Simulation summary

Task: estimate the HSE06 result for monoclinic gallium diiodide(100) [C2, #5] (12.4-Å-thick slab).
Answer: ionization energy 6.99 eV